[DFT-r2SCAN] ordered Ga₀.₂Al₀.₈P (space group I4̄), (001) in-plane biaxial strain of -0.8%: wavenumber of the lowest-lying optical phonon at the Brillouin zone centre (negative if imaginary) = 139.4 1/cm, average lattice thermal conductivity at 300 K = 45.04 W/m-K, in-plane (⊥ c) lattice thermal conductivity at 300 K = 45.24 W/m-K, κ_ph ∥ c at 300 K = 44.64 W/m-K, average κ_L at 300 K (isotopically pure) = 46.09 W/m-K
[DFT-PBEsol] CaHfF₆ (space group Fm3̄m): wavenumber of the lowest-lying optical phonon at the Brillouin zone centre (negative if imaginary) = 31.94 1/cm, one-third of the trace of the high-frequency dielectric tensor = 1.939, long-wavelength index of refraction (isotropic average) = 1.393, n_e − n_o = 0.000
[DFT-PBEsol] Ti₃NiPd₂Ge₃ (space group Amm2), ε = +4.5% along [100], all other strain components zero: wavenumber of the lowest-lying optical phonon at the Brillouin zone centre (negative if imaginary) = 79.39 1/cm
[optB86b-vdW] IrRhZnGa (space group F4̄3m): wavenumber of the lowest-lying optical phonon at the Brillouin zone centre (negative if imaginary) = 158.6 1/cm
[DFT-r2SCAN] B8 magnesium telluride, (112̄0) in-plane biaxial strain of +3%: wavenumber of the lowest-lying optical phonon at the Brillouin zone centre (negative if imaginary) = 82.99 1/cm, one-third of the trace of the high-frequency dielectric tensor = 7.580, long-wavelength index of refraction (isotropic average) = 2.753
[DFT-r2SCAN] AlPO4 (space group Cmcm): wavenumber of the lowest-lying optical phonon at the Brillouin zone centre (negative if imaginary) = 232.8 1/cm, average lattice thermal conductivity at 300 K = 19.56 W/m-K, average κ_L at 300 K (isotopically pure) = 19.59 W/m-K
[DFT-HSE06] ordered CdS₀.₂₅Se₀.₇₅ (space group Pm), +1.6% biaxial strain in (001), no Poisson relaxation: wavenumber of the lowest-lying optical phonon at the Brillouin zone centre (negative if imaginary) = 40.42 1/cm
[DFT-PBEsol] Ga₄P₂AsSb (space group P3m1): wavenumber of the lowest-lying optical phonon at the Brillouin zone centre (negative if imaginary) = 40.29 1/cm
[MACE-MPA-0 (machine-learned potential)] hexagonal Fe₃Sn, (0001) in-plane biaxial strain of -1.2%: wavenumber of the lowest-lying optical phonon at the Brillouin zone centre (negative if imaginary) = 72.44 1/cm
[DFT-PBEsol] LuCoZn (space group Imma): wavenumber of the lowest-lying optical phonon at the Brillouin zone centre (negative if imaginary) = 68.64 1/cm
[Stillinger-Weber (force field)] CdHgSTe (space group R3m), (101̄0) in-plane biaxial strain of -3.6%: wavenumber of the lowest-lying optical phonon at the Brillouin zone centre (negative if imaginary) = 31.44 1/cm
[MACE-MPA-0 (machine-learned potential)] InGaS₂Se (space group Cm): wavenumber of the lowest-lying optical phonon at the Brillouin zone centre (negative if imaginary) = 26.16 1/cm
[optB88-vdW] SnS2 (space group R-3m), on the lattice of ZrS2: wavenumber of the lowest-lying optical phonon at the Brillouin zone centre (negative if imaginary) = 183.8 1/cm
[PET-OMat-S (machine-learned potential)] PbSn (space group R3̄m), ε = -3% along [11̄00], all other strain components zero: wavenumber of the lowest-lying optical phonon at the Brillouin zone centre (negative if imaginary) = 11.85 1/cm
[WC] SrAuGe₃ (space group I4mm): wavenumber of the lowest-lying optical phonon at the Brillouin zone centre (negative if imaginary) = 68.15 1/cm
[DFT-HSE06] PdCoO₂ delafossite, +2.4% biaxial strain in (0001), no Poisson relaxation: wavenumber of the lowest-lying optical phonon at the Brillouin zone centre (negative if imaginary) = 169.5 1/cm
[MACE-MPA-0 (machine-learned potential)] Ba2Bi3 (space group Immm), +2% biaxial strain in the (001) plane, other dimensions held: wavenumber of the lowest-lying optical phonon at the Brillouin zone centre (negative if imaginary) = 34.70 1/cm
[r2SCAN+D3(BJ)] Hf₂TiS₅Se (space group Cm), ε = +4.5% along [100], all other strain components zero: wavenumber of the lowest-lying optical phonon at the Brillouin zone centre (negative if imaginary) = -47.58 1/cm
[DFT-HSE06] La₂Mn₂O₃Te₂ (space group Immm): wavenumber of the lowest-lying optical phonon at the Brillouin zone centre (negative if imaginary) = 61.40 1/cm
[MACE-MPA-0 (machine-learned potential)] Bi₂Ge₂O₇ (space group C2/m): wavenumber of the lowest-lying optical phonon at the Brillouin zone centre (negative if imaginary) = 56.65 1/cm
[HSE06+D3] AgNCO (space group Cmcm), (100) in-plane biaxial strain of +2% (remark: doubtful: it relaxed to a cell whose proportions differ from the given one's by over 8%): wavenumber of the lowest-lying optical phonon at the Brillouin zone centre (negative if imaginary) = 22.67 1/cm
[DFT-PBEsol] B₄PSb₃ (space group R3m): wavenumber of the lowest-lying optical phonon at the Brillouin zone centre (negative if imaginary) = 76.49 1/cm
[DFT-r2SCAN] NaLu2NbO6 (space group R3): wavenumber of the lowest-lying optical phonon at the Brillouin zone centre (negative if imaginary) = 106.5 1/cm, one-third of the trace of the high-frequency dielectric tensor = 3.954, long-wavelength index of refraction (isotropic average) = 1.988, n_e − n_o = -0.054
[DFT-HSE06] Si₂CN₄ (space group Aea2): wavenumber of the lowest-lying optical phonon at the Brillouin zone centre (negative if imaginary) = 103.7 1/cm
[EAM (force field)] TaW₄Mo (space group Cmm2): wavenumber of the lowest-lying optical phonon at the Brillouin zone centre (negative if imaginary) = 61.06 1/cm
[DFT-PBEsol] Pt₅Pd (space group Cmmm), under +4.5% shear between [001] and [100]: wavenumber of the lowest-lying optical phonon at the Brillouin zone centre (negative if imaginary) = 105.5 1/cm
[EAM (force field)] Mo₂WAl (space group Fm3̄m): wavenumber of the lowest-lying optical phonon at the Brillouin zone centre (negative if imaginary) = 161.7 1/cm
[vdW-DF3-opt2] barium disilicide (space group P4₃32), uniaxial strain ∥ [001]: +1%: wavenumber of the lowest-lying optical phonon at the Brillouin zone centre (negative if imaginary) = 55.90 1/cm
[DFT-HSE06] La₂GaGe (space group Fm3̄m): wavenumber of the lowest-lying optical phonon at the Brillouin zone centre (negative if imaginary) = 109.9 1/cm
[PET-OMat-S (machine-learned potential)] Mg₅ZrPd₃Zn₃ (space group Imm2): wavenumber of the lowest-lying optical phonon at the Brillouin zone centre (negative if imaginary) = 15.93 1/cm
[DFT-r2SCAN] AgYSSe (space group R3m): wavenumber of the lowest-lying optical phonon at the Brillouin zone centre (negative if imaginary) = 42.59 1/cm
[rVV10] PdNb2S6 (space group C2/m): wavenumber of the lowest-lying optical phonon at the Brillouin zone centre (negative if imaginary) = 77.00 1/cm